First-principles data

aqueous cleavage of the Si-O bond of Si(CH3)-O at a corner of the cage Si4O6, whose other corners bear H (a cluster model of a low-k organosilicate) by water (helped by H3PO4), extra explicit H2O: 3, etchant: 1 mol/L, pathway: direct, no adduct by LC-ωPBE-D3(BJ)/SMD//B3LYP-D4 (remark: this method missed its lab check) → Gibbs energy of activation at 25 °C taken as the largest increase from the reactants or any preceding minimum 72.3 kJ/mol, base-10 logarithm of the per-bond Eyring rate in s⁻¹ at 25 °C and an etchant concentration of 1 mol L⁻¹ 0.1
electron-impact ion-pair formation from gas-phase HfCl2Br2 giving HfClBr2⁺ and Cl⁻ by ωB97M-V//ωB97X-D3(BJ) (remark: not checked against measurements) → 0 K thermochemical threshold energy 9.29 eV
amorphous In_5W_1O_x by HSE06 (remark: a learned potential made the glass; not checked against measurements) → average electron effective mass 0.353 m0
surface reaction cyclo[CH2CHCHCHCHCHCHCH](ads) → cyclo[CCH2CHCHCHCHCHCH](ads) + H(ads) on PtSi(011) (Si termination, b < a < c setting) by harmonic transition-state theory on RPBE//rev-vdW-DF2 → log10 of the forward rate constant in s⁻¹ at 200 °C 7.9, log10 of the forward rate constant in s⁻¹ at 300 °C 8.9, log10 of the forward rate constant in s⁻¹ at 400 °C 9.7, log10 of the reverse rate constant in s⁻¹ at 300 °C, per site at unit coverages 1.2